{"compound": "monoclinic C₂₄H₁₆", "space_group": "No. 4", "system": "4 GPa", "method": "DFT (LDA)", "hole effective mass m_h* harmonically averaged over directions [m0]": 1.688}
{"compound": "Al3N2As", "space_group": "Cmc21", "system": "+0.75% biaxial strain in the (001) plane", "method": "DFT-PBEsol", "hole effective mass m_h* harmonically averaged over directions [m0]": 0.927, "strain energy E_s [meV per atom]": 1.368, "average in-plane stress (tensile positive) [GPa]": 2.214}
{"compound": "tetragonal MgSr₄Te₅", "space_group": "No. 139", "method": "AM05", "hole effective mass m_h* harmonically averaged over directions [m0]": 0.372}
{"compound": "Ga₂InSe₂Te", "system": "isolated sheet", "method": "SCAN", "hole effective mass m_h* harmonically averaged over directions [m0]": 0.250}
{"compound": "triclinic C₁₄H₁₂Cl₆Si₂", "space_group": "No. 2", "system": "+1.5% biaxial (001) strain at constant perpendicular cell length", "method": "HSE06+D3", "remark": "doubtful", "hole effective mass m_h* harmonically averaged over directions [m0]": 4.690}
{"compound": "monoclinic NaBiS₂ (sodium bismuth sulfide)", "space_group": "No. 8", "method": "DFT-r2SCAN", "remark": "doubtful", "hole effective mass m_h* harmonically averaged over directions [m0]": 1.003}
{"compound": "tetragonal Ga₂InLu₂N₅", "space_group": "No. 107", "method": "DFT-r2SCAN", "hole effective mass m_h* harmonically averaged over directions [m0]": 0.357, "median optical transition energy [eV]": 5.644}
{"compound": "MgSnPSb", "space_group": "I212121", "system": "on the lattice of MgSnPAs", "method": "DFT-r2SCAN", "hole effective mass m_h* harmonically averaged over directions [m0]": 0.232}